First-principles data

ZrO2 [P-3m1] / r2SCAN+rVV10 / formation energy: -3.49 eV per atom [measured: ZrO2 (phase not stated): formation enthalpy = -1100 kJ/mol (298 K)]